First-principles data

β-Ga2O3 (C2/m), N atom occupying an O lattice site neighboring a Si atom occupying a Ga lattice site, charge-state-specific ground-state geometry by DD-r2SCAN (remark: the pair may not be bound; the supercell may bias an open shell's anisotropy; not checked against measurements) → lowest principal value of the elastic dipole tensor for q = +1, EF = E_VBM (positive = expansive) -5.7 eV, second-largest principal value of the elastic dipole tensor Pij at q = +1 with the Fermi level at the valence band edge (positive sign for expansion) -2.0 eV, largest principal elastic dipole component, q = +1, Fermi level referenced to and set at the VBM (positive sign for lattice dilation) -1.8 eV
ordered Hf0.5Zr0.5O2 (Pc), Ge interstitial defect, ordered alloy, lowest-energy configuration along the migration path by r2SCAN (remark: a rival form or path lies close; not checked against measurements) → lowest principal value of the elastic dipole tensor for q = +4, EF = E_VBM (positive = expansive) 15.8 eV, second-largest principal value of the elastic dipole tensor Pij at q = +4 with the Fermi level at the valence band edge (positive sign for expansion) 23.8 eV, largest principal elastic dipole component, q = +4, Fermi level referenced to and set at the VBM (positive sign for lattice dilation) 47.7 eV
4H-SiC, Sc atom occupying a Si lattice site, charge-state-specific ground-state geometry by HSE06 (remark: not checked against measurements) → lowest principal value of the elastic dipole tensor for q = -1, EF = E_VBM (positive = expansive) 13.3 eV, second-largest principal value of the elastic dipole tensor Pij at q = -1 with the Fermi level at the valence band edge (positive sign for expansion) 14.8 eV, largest principal elastic dipole component, q = -1, Fermi level referenced to and set at the VBM (positive sign for lattice dilation) 14.8 eV
o-HfO2 (Pca2_1), C atom occupying an O lattice site neighboring a F atom occupying an O lattice site, charge-state-specific ground-state geometry by r2SCAN (remark: not checked against measurements) → lowest principal value of the elastic dipole tensor for q = -1, EF = E_VBM (positive = expansive) 3.5 eV, second-largest principal value of the elastic dipole tensor Pij at q = -1 with the Fermi level at the valence band edge (positive sign for expansion) 12.8 eV, largest principal elastic dipole component, q = -1, Fermi level referenced to and set at the VBM (positive sign for lattice dilation) 14.4 eV
C (Fd-3m), substitutional In dopant, charge-state-specific ground-state geometry by r2SCAN → minimum principal component of the elastic dipole tensor for q = 0 (positive = expansive) 38.9 eV, middle principal value of the elastic dipole tensor Pij at q = 0 (positive = expands the crystal) 50.0 eV, P1 in the 0 charge state (elastic dipole principal values ordered P1 ≥ P2 ≥ P3, positive for dilatation of the crystal) 50.0 eV
alpha-quartz SiO2, Cr atom occupying a Si lattice site, charge-state-specific ground-state geometry by r2SCAN (remark: the supercell may bias an open shell's anisotropy; not checked against measurements) → lowest principal value of the elastic dipole tensor for q = +1, EF = E_VBM (positive = expansive) -0.9 eV, second-largest principal value of the elastic dipole tensor Pij at q = +1 with the Fermi level at the valence band edge (positive sign for expansion) -0.5 eV, largest principal elastic dipole component, q = +1, Fermi level referenced to and set at the VBM (positive sign for lattice dilation) 1.1 eV
theta-Al2O3, H interstitial defect, in the lowest-energy configuration along its migration path by r2SCAN (remark: not checked against measurements) → lowest principal value of the elastic dipole tensor for q = +1, EF = E_VBM (positive = expansive) -0.8 eV, second-largest principal value of the elastic dipole tensor Pij at q = +1 with the Fermi level at the valence band edge (positive sign for expansion) 3.5 eV, largest principal elastic dipole component, q = +1, Fermi level referenced to and set at the VBM (positive sign for lattice dilation) 6.0 eV
GaN, Ge atom occupying a Ga lattice site neighboring a H interstitial defect, charge-state-specific ground-state geometry by HSE06 (remark: not checked against measurements) → minimum principal component of the elastic dipole tensor for q = 0 (positive = expansive) -0.3 eV, middle principal value of the elastic dipole tensor Pij at q = 0 (positive = expands the crystal) 2.3 eV, P1 in the 0 charge state (elastic dipole principal values ordered P1 ≥ P2 ≥ P3, positive for dilatation of the crystal) 4.7 eV
cassiterite (SnO2), In atom occupying a Sn lattice site, charge-state-specific ground-state geometry by DD-r2SCAN (remark: the supercell may bias an open shell's anisotropy; not checked against measurements) → lowest principal value of the elastic dipole tensor for q = +1, EF = E_VBM (positive = expansive) -0.5 eV, second-largest principal value of the elastic dipole tensor Pij at q = +1 with the Fermi level at the valence band edge (positive sign for expansion) 11.1 eV, largest principal elastic dipole component, q = +1, Fermi level referenced to and set at the VBM (positive sign for lattice dilation) 18.7 eV
C-type Y2O3, F atom occupying an O lattice site neighboring a F atom occupying an O lattice site, charge-state-specific ground-state geometry by HSE06 (remark: the pair may not be bound; not checked against measurements) → lowest principal value of the elastic dipole tensor for q = +2, EF = E_VBM (positive = expansive) 1.5 eV, second-largest principal value of the elastic dipole tensor Pij at q = +2 with the Fermi level at the valence band edge (positive sign for expansion) 3.3 eV, largest principal elastic dipole component, q = +2, Fermi level referenced to and set at the VBM (positive sign for lattice dilation) 3.7 eV
Si, C interstitial defect neighboring an O interstitial defect, charge-state-specific ground-state geometry by HSE06 → lowest principal value of the elastic dipole tensor for q = +1, EF = E_VBM (positive = expansive) -0.4 eV, second-largest principal value of the elastic dipole tensor Pij at q = +1 with the Fermi level at the valence band edge (positive sign for expansion) 8.0 eV, largest principal elastic dipole component, q = +1, Fermi level referenced to and set at the VBM (positive sign for lattice dilation) 22.9 eV
m-ZrO2, C interstitial defect, in the lowest-energy configuration along its migration path by DD-r2SCAN (remark: not checked against measurements) → lowest principal value of the elastic dipole tensor for q = -2, EF = E_VBM (positive = expansive) 7.4 eV, second-largest principal value of the elastic dipole tensor Pij at q = -2 with the Fermi level at the valence band edge (positive sign for expansion) 12.4 eV, largest principal elastic dipole component, q = -2, Fermi level referenced to and set at the VBM (positive sign for lattice dilation) 21.0 eV